## Sn<sub>4</sub>SbP<sub>2</sub>(10-11) slab (R-3m, no. 166), 10.5 Å thin film
LDA results
work function: 4.67 eV

## Ti<sub>2</sub>WSi<sub>2</sub>(100) slab (P4/mbm, no. 127), 9.7 Å thin film
LDA results
work function: 4.49 eV

## Sr<sub>2</sub>Ni<sub>3</sub>, (110) surface slab, ~9 Å thick
PBEsol results
work function: 2.89 eV

## Ta<sub>2</sub>WS<sub>5</sub>Se (Cm, no. 8), atomically thin sheet, thickness 1 layer
rVV10 results
remark: doubtful
work function: 5.82 eV

## Ca<sub>2</sub>Zn<sub>3</sub>Al(010) slab (Cm, no. 8), 8.9 Å thin film
optB86b-vdW results
work function: 3.73 eV

## GeSeTe (C2/m, no. 12), atomically thin sheet, thickness 1 layer
rVV10 results
work function: 4.99 eV

## RuBiSb (P21/c), (110) surface, 8.7 Å film
PBEsol results
work function: 4.35 eV

## Y<sub>2</sub>Hf<sub>2</sub>N<sub>3</sub>(010) slab (C2/m, no. 12), 8.4 Å thin film
r2SCAN results
work function: 2.99 eV